First-principles data

Calculations on YbZnSn (P6₃mc, #186) with r²SCAN yield a shortest Zn–Sn bond length of 2.75 angstrom and a shortest Yb–Zn bond length of 3.01 angstrom.